DFT results

* MgCdSn2P4 (I-4), bands: hse06, direction: fastest, kelvin: 300, field: 100, length: 50, height: 0.53: ensemble Monte Carlo (on r2SCAN's valleys corrected by HSE06, with an input set by hand) (remark: with an input chosen by hand) mean velocity of electrons over their first 50 nm at 100 kV/cm 3.51 10⁷ cm/s, electron mobility along the field by Monte Carlo 2400 cm²/(V s)
* In2TeSe4 (I4/m): ensemble Monte Carlo (on r2SCAN's valleys corrected by HSE06) (remark: with couplings borrowed from higher states) mean velocity of electrons over their first 50 nm at 100 kV/cm 0.96 10⁷ cm/s, drift velocity of electrons at 100 kV/cm 0.68 10⁷ cm/s